DFT results

In2Al2PSb3 (space group Pm), neutral Al-on-P antisite, 32-atom cell by DFT-HSE06 => computed largest gap near E$_{F}$ 0.460 eV, computed highest occupied to lowest unoccupied eigenvalue gap 0.000 eV
InAuPt$_{6}$ (space group P4/mmm, #123), Ag$_\text{Pt}$ (next to 4 Au and 8 Pt), sublattice concentration 1/24 by DFT-PBEsol => near-Fermi-level density of states (DOS, window half-width ≈ 0.4 eV) 0.845 states/eV per atom
Sn$_{5}$Mo (space group I4/mcm, #140), (100) slab, d$_{slab}$ = 10.7 Å by PET-OMat-S (machine-learned potential) => surface energy σ 0.58 J m⁻²
BaMnN3 (space group Cmcm) by HSE03 => computed electronic band gap 0.00 eV
NbSn2 (space group I4/mmm), (001) surface, 13.9 Å film by DFT-HSE06 => computed electronic band gap 0.00 eV; vs observed: bulk NbSn2 (Fddd): band gap 0 eV (a metal, no gap)
cubic aluminium nitride (space group F$\bar{4}$3m, #216) by DFT-r2SCAN => longitudinal sound speed in the polycrystalline material 10.89 km s⁻¹, S-wave velocity of the polycrystalline material 6.366 km s⁻¹, Debye characteristic temperature from elastic data 961.9 K; vs observed: AlN (P63mc): longitudinal speed of sound 10400 m/s (single crystal, thickness extensional mode), transverse speed of sound 6280 m/s (ceramic); AlN (wurtzite, P63mc): Debye temperature 950 K (0 K, calorimetric)
NiRh$_{4}$Si$_{2}$ (space group R$\bar{3}$m, #166), neutral V$_\text{Rh}$ (5-fold site), 28-site supercell by DFT (LDA) => near-Fermi-level density of states (DOS, window half-width ≈ 0.4 eV) 0.824 states/eV per atom
Zr$_{6}$CN (space group P$\bar{3}$1c, #163) by DFT-r2SCAN => near-Fermi-level density of states (DOS, window half-width ≈ 0.4 eV) 0.816 states/eV per atom
SnGeTe$_{2}$ (space group Cm, #8) by HISS => computed min. direct gap 0.401 eV
WPdP$_{2}$ (space group P6$_{3}$/mmc, #194), Se$_\text{P}$, sublattice concentration 1/16 by r2SCAN+SOC => near-Fermi-level density of states (DOS, window half-width ≈ 0.4 eV) 0.277 states/eV per atom
Pb4CdTe2Se3 (space group Cm) by DFT-r2SCAN => effective mass of electrons 0.16 m0
copper(II) metavanadate (CuV$_{2}$O$_{6}$) (space group P$\bar{1}$, #2), (110) slab, d$_{slab}$ = 12.8 Å by DFT-PBEsol => net spin moment 0.11 μB/atom
zinc(II) oxide (ZnO) (space group R3m, #160), (11$\bar{2}$0) slab, d$_{slab}$ = 4.8 Å by DFT-HSE06 => computed electronic band gap 3.12 eV; vs observed: bulk ZnO (wurtzite, P63mc): band gap 3.2 eV
TaHfTiSe$_{6}$ (space group P3m1, #156), neutral H$_\text{i}$, 36-site supercell, all Δμ = 0 relative to the elemental phases by rVV10 => E$_{f}$ 0.70 eV
Al$_{6}$PdLa$_{2}$, thin film exposing the (10$\bar{1}$0) face, roughly 10 angstroms thick, using the ordered phase's crystallographic axes, outermost aluminum atoms replaced by indium by DFT-HSE06 => workfunction 3.34 eV
Ti5Mn4Co (space group P4/mmm), (110) surface, 4.2 Å film by DFT-r2SCAN (remark: doubtful) => nearest-neighbor distance averaged over all atoms 2.548 angstrom, film thickness (nucleus to nucleus) 2.584 angstrom, shortest interatomic distance 2.410 angstrom
GdSF (space group P4/nmm), neutral Gd vacancy, 24-atom cell, from the pure elements by DFT-r2SCAN => E$_{f}$ 10.39 eV
γ-CuTi-type AgTi, In$_\text{Ag}$, sublattice concentration 1/16 by DFT-r2SCAN => a-axis lattice constant 2.908 angstrom, lattice parameter c 8.164 angstrom, average distance from the dopant site to its 12 nearest neighbors 2.950 angstrom, change in average atomic volume 0.763 %
GaNiRhMn (space group F$\bar{4}$3m, #216), neutral Ga$_\text{Ni}$, 32-site supercell, all Δμ = 0 relative to the elemental phases by DFT-PBEsol => E$_{f}$ 0.89 eV
AlIrTiMg (space group F$\bar{4}$3m, #216), (110) slab, d$_{slab}$ = 4.4 Å by v2-sregTM => ionization potential (IP) 4.19 eV
Ba$_{2}$CdAsBi (space group Cmc2$_{1}$, #36), (110) slab, d$_{slab}$ = 4.6 Å by HISS => electron affinity 1.84 eV
Sn$_{2}$Ba$_{3}$ (space group P4$_{3}$2$_{1}$2, #96), (100) slab, d$_{slab}$ = 13.1 Å by DFT-PBEsol => workfunction 2.69 eV
Zn$_{2}$CdMg$_{2}$Te$_{5}$ (space group I$\bar{4}$m2, #119), (100) slab, d$_{slab}$ = 4.4 Å by AM05 (remark: doubtful: it includes the strain energy of another functional's geometry) => surface energy σ 0.27 J m⁻²
Ti5Rh3 (space group Im-3m) by DFT-HSE06 => near-Fermi-level density of states (DOS, window half-width ≈ 0.4 eV) 0.838 states/eV per atom
SnPt$_{6}$Ti (space group P4/mmm, #123), neutral Ti$_\text{Sn}$, 32-site supercell, all Δμ = 0 relative to the elemental phases by optPBE-vdW (remark: doubtful: it includes the strain energy of another functional's geometry) => E$_{f}$ -2.07 eV
Ti$_{4}$N$_{3}$ (space group I4/mmm, #139), (100) slab, d$_{slab}$ = 8.4 Å by r2SCAN+D3(BJ) => surface energy σ 2.10 J m⁻²
TlHBr$_{2}$ (space group I4/mcm, #140), (100) slab, d$_{slab}$ = 14.7 Å by DFT-r2SCAN => surface energy σ 0.09 J m⁻²
AgFeZr$_{4}$, thin film exposing the (110) face, ca. 9 Å thick, outermost zirconium exchanged for hafnium by vdW-DF-cx => computed electronic band gap 0.00 eV
W2Se3Te (space group Pmm2), neutral W vacancy (site 4 of 4), 24-atom cell, from the pure elements by r2SCAN+rVV10 => E$_{f}$ 3.85 eV
CuInTe2 (space group I-42d), Ti substituting for In, 1 in 10 by DFT-r2SCAN => net spin magnetisation per cell 1 μB, highest spin magnetic moment among all atomic sites 0.977 μB
Ag$_{6}$La$_{2}$Ca (space group P6/mmm, #191), (10$\bar{1}$0) slab, d$_{slab}$ = 14.3 Å by DFT-HSE06 => computed electronic band gap 0.00 eV
BaRbBr$_{3}$ (space group Pmmn, #59) by DFT-HSE06 => enthalpy of formation -2.25 eV atom⁻¹